formula; symmetry; system; theory; average volume per atom [Å³ per atom]
IrAlO4; I41md; at 7.5 GPa; r²SCAN; 9.5